{"compound": "Ni2 Pt1 S6", "space_group": "C2/m, monoclinic", "method": "r²SCAN+rVV10", "band gap pressure coefficient [meV/GPa]": -174, "theoretical V(dE_g/dV) [eV]": 5.63, "theoretical dE_g^dir/d ln V [eV]": 2.89, "inverse volume compressibility [GPa]": 32.4}
{"compound": "Au1 Pd4 Rh1", "space_group": "C2/m, monoclinic", "method": "r2SCAN", "4d-projected local density of states at the Fermi level per eV per rhodium atom": 1.53, "4d-projected local density of states at the Fermi level per eV per palladium atom": 0.85, "5d-projected local density of states at the Fermi level per eV per gold atom": 0.30}